{"formula": "gas-phase reaction Ni(CO)4 → Ni(CO)3 + CO", "xc": "a collision-limit estimate on CCSD(T)//PBE0-D3(BJ)", "remark": "not checked against measurements; the program warned about an electronic state", "log10 of an upper bound on the high-pressure rate constant in s⁻¹ (200 °C)": 4.6, "log10 of an upper bound on the high-pressure rate constant in s⁻¹ (300 °C)": 7.0, "log10 of an upper bound on the high-pressure rate constant in s⁻¹ (400 °C)": 8.6}